## Si, (Va_Si + Zn_Si) complex, charge -1, spin 1/2, about Cs symmetry, nucleus: Si with 3 Si at 2.35 to 2.39 Å and 1 Zn at 2.73 Å, 5.51 Å from the atom with the most spin
DD-PBE0 on HSE06 geometries results
Voronoi atomic spin population ρ: 0.167 electrons